DFT results

InGaZnO4 in a low-density amorphous state at 4.75 g/cm³, Ga atom (bonded to 4 O at 1.82 to 1.88 Å) (the 2nd highest in coupling of 3 such), defect-free quenched configuration #2 by HSE06 on r²SCAN geometries (remark: such values missed their lab check; a learned potential made the glass) -> quadrupole coupling C_Q of ⁷¹Ga 13.1 MHz